Simulation summary

bond-breaking step MoCl4* → MoCl3* + chlorine adatom on molybdenum (321) with a preadsorbed CH3 density of 7.2 nm⁻², slab area 1.11 × 10⁻¹⁴ cm² per cell; optB88-vdW//rev-vdW-DF2 (remark: the same calculation in rev-vdW-DF2 missed its lab check on clean surfaces' barriers; the saddle has no imaginary mode on a rigid slab; the layer rearranges into a higher form than its reference, and a lower one may exist; the search may have missed a lower arrangement of the layer); energy of the transition state relative to the gas-phase reactant: -2.71 eV; energy of the transition state less that on the clean surface, both relative to the gas: 3.11 eV
surface reaction HCOOH* → HCOO* + H* over Ir(111) in the presence of 1.9 adsorbed acac groups per nm², 1.61 nm² cell, acac: acetylacetonate; rev-vdW-DF2 (remark: this method missed its lab check on clean surfaces' barriers; any barrier to entering the layer is left out); energy of the transition state relative to the gas-phase reactant: -0.40 eV
AlH(CH3)2* → AlH(CH3)* + CH3* on CH3-precovered (6.6 nm⁻²) Al/Co-terminated CoAl(110), slab area 0.91 × 10⁻¹⁴ cm² per cell; r2SCAN+rVV10//rev-vdW-DF2 (remark: the same calculation in rev-vdW-DF2 missed its lab check on clean surfaces' barriers; the saddle has no imaginary mode on a rigid slab; the energy of spin polarization is rev-vdW-DF2's; the layer rearranges into a higher form than its reference, and a lower one may exist; the slab's lower magnetic state isn't used); energy of the transition state relative to the gas-phase reactant: -1.02 eV
SiHCl3* → SiCl3* + H* step on IrSi(011) with Si termination, axes b < a < c, and 5.1 F per nm² preadsorbed, slab area 1.57 × 10⁻¹⁴ cm² per cell; RPBE//rev-vdW-DF2 (remark: any barrier to entering the layer is left out); energy of the transition state relative to the gas-phase reactant: 1.00 eV
Si3H8* → SiH3SiH2* + SiH3* on Nb-precovered, Si-terminated NbSi2(10-12) (16.9 Nb/nm²), slab area 1.53 × 10⁻¹⁴ cm² per cell; RPBE//rev-vdW-DF2 (remark: the surface itself rearranges; the layer rearranges into a lower form than its reference; the layer is metastable; only an estimate, as no saddle converged; a reactant or product has no intact minimum); energy of the transition state relative to the gas-phase reactant: -1.47 eV
bond-breaking step RhCl(CO)2* → Rh(CO)2* + chlorine adatom on rhodium (111) with a preadsorbed C2H5 density of 5.0 nm⁻², slab area 1.01 × 10⁻¹⁴ cm² per cell; optB88-vdW//rev-vdW-DF2 (remark: the same calculation in rev-vdW-DF2 missed its lab check on clean surfaces' barriers); energy of the transition state relative to the gas-phase reactant: -2.08 eV; energy of the transition state less that on the clean surface, both relative to the gas: 1.22 eV
the reaction HF* → F* + H* on Si-terminated C54-TiSi2(111) precovered with 15.4 F per nm², 1.36 nm² cell; r2SCAN+rVV10//rev-vdW-DF2 (remark: the same calculation in rev-vdW-DF2 missed its lab check on clean surfaces' barriers; the layer has a lower arrangement that the search missed; the surface itself rearranges; counts from the reactant's rearranged layer; may include a further rebuilding of the surface); energy of the transition state relative to the gas-phase reactant: 0.12 eV; energy of the transition state less that on the clean surface, both relative to the gas: 0.07 eV
HCOOH* → CHOH* + O* on Cp-precovered Ru(0001) (1.3 Cp/nm²), slab area 1.59 × 10⁻¹⁴ cm² per cell; rev-vdW-DF2 (remark: this method missed its lab check on clean surfaces' barriers; any barrier to entering the layer is left out); energy of the transition state relative to the gas-phase reactant: -0.04 eV
H abstraction from adsorbed AlH2Cp, giving adsorbed AlHCp and adsorbed H, on Al/Ru-terminated RuAl(110); RPBE//rev-vdW-DF2 (remark: the top lies below the separated reactants or products); energy of the transition state relative to the gas-phase reactant: -2.69 eV
Al(CH3)2Cl_ads → Al(CH3)Cl_ads + CH3_ads on the Al/Sc-terminated (111) face of Al3Sc (areal density of preadsorbed Sc = 10.3 nm⁻²), slab area 1.16 × 10⁻¹⁴ cm² per cell; RPBE//rev-vdW-DF2 (remark: the barrier may be too high, as the path starts above the reactants' lowest state); energy of the transition state relative to the gas-phase reactant: -1.32 eV
Si3H8* → SiH3SiHSiH3* + H* step on NiSi(111) with Ni/Si termination and a dmap precoverage of 1.9 nm⁻², 1.54 nm² cell, dmap: 1-dimethylamino-2-propoxide; optB88-vdW//rev-vdW-DF2 (remark: the same calculation in rev-vdW-DF2 missed its lab check on clean surfaces' barriers; the layer has a lower arrangement that the search missed; any barrier to entering the layer is left out); energy of the transition state relative to the gas-phase reactant: -0.63 eV
Si3H8* → SiH3SiH2SiH2* + H* over Ni-terminated δ-Ni2Si(100) (axes b < a < c) in the presence of 5.7 Cl per nm², slab area 1.05 × 10⁻¹⁴ cm² per cell; rev-vdW-DF2 (remark: this method missed its lab check on clean surfaces' barriers); energy of the transition state relative to the gas-phase reactant: -1.41 eV; energy of the transition state less that on the clean surface, both relative to the gas: 2.06 eV